{"formula": "Cl-precovered Ru(0001) (6.9 Cl per nm²) with adsorbed BH3", "case": "1.02 nm² cell", "xc": "rev-vdW-DF2", "shortest B-Ru distance (adsorbate B, surface Ru) [Å]": 2.22, "shortest H-Ru distance (adsorbate H, surface Ru) [Å]": 1.74, "largest B-H bond length inside the adsorbate [Å]": 1.37}